NdAgCl4 (neodymium silver chloride) (I4_1/a) by DFT-r2SCAN → formation energy -1.97 eV/atom
SrEuNb2O6 (Fm-3m) by DFT-r2SCAN → shear modulus 85 GPa, Young's modulus 222 GPa
LaRh2O6 (lanthanum rhodium oxide) (P-31m) by DFT-r2SCAN → largest atomic moment 0.68 μB, magnetisation 0.00 T, lead of parallel spins over the best other order -3 meV per magnetic atom
CsFeO2 (P212121), transition: Néel by r2SCAN fit to orders, Monte Carlo → Néel temperature by the fit to orders 1189 K
Cs2RbAlBr6 (cesium rubidium aluminum bromide) (Fm-3m), start: r²SCAN by GW (G0W0 from r2SCAN) → calculated band gap 6.37 eV
Co-Be compound CoBe3 (I4/mmm) by DFT-r2SCAN → bulk modulus 163 GPa
Tm-Hf-Ni compound TmHf3Ni4 (Pm) by DFT-r2SCAN (remark: 4f moments left out) → net magnetic moment 0.00 μB/atom
cotunnite-type UO2 by r2SCAN+U → bulk modulus 180 GPa; vs lab value: UO2 (Fm-3m): bulk modulus 207 GPa (energy-dispersive high-pressure XRD)
SeAtI (Cm) by r2SCAN+rVV10 → volume 37.1 Å³/atom
Mg2ScO2(BO3) (P2/m) by DFT-r2SCAN → formation energy -3.10 eV/atom
Ti5W4Os3Cu6 (P4mm) by DFT-PBE → energy above competing phases 30 meV/atom, cohesive energy 6.17 eV/atom, states at Fermi level 0.38 per eV per atom
Ca-Y-Tl compound CaYTl (P6_3/mmc) by DFT-r2SCAN → net magnetic moment 0.00 μB/atom
Ru2HfSi (Fm-3m) by DFT-HSE06 → calculated band gap 0.84 eV
Cs2HgCoCl6 (cesium mercury cobalt chloride) (I4/mmm) by r2SCAN+rVV10 → density 4.52 g/cm³, energy above competing phases 24 meV/atom, cohesive energy 3.07 eV/atom
Tl2S (thallium sulfide) (P-3m1) by DFT-r2SCAN → net magnetic moment 0.00 μB/atom
ZnInSnN3 (zinc indium tin nitride) (Cm) by DFT-HSE06 → calculated least direct gap 0.75 eV
EuRe2B6 (Cmmm) by DFT-PBE → volume 10.5 Å³/atom
Mn2CrCl6 (C2/m) by r2SCAN+U → formation energy -1.53 eV/atom
Rb2PbCl6 (rubidium lead chloride) (Fm-3m) by DD-RSH-CAM with spin-orbit coupling → calculated band gap 3.96 eV
ordered BiSbTe1.5Se1.5 (R3m) by r2SCAN+rVV10 → volume 31.0 Å³/atom
rock-salt LuTe (Fm-3m) by DFT-PBE → calculated band gap 0.00 eV
simple cubic Sb by DFT-PBE → net magnetic moment 0.00 μB/atom
Ta-Ga-Sn compound Ta6GaSn (Pm-3) by DFT-PBE → volume 18.2 Å³/atom
half-Heusler ThRhSb by DFT-r2SCAN → density 10.06 g/cm³, energy above competing phases -119 meV/atom, cohesive energy 5.80 eV/atom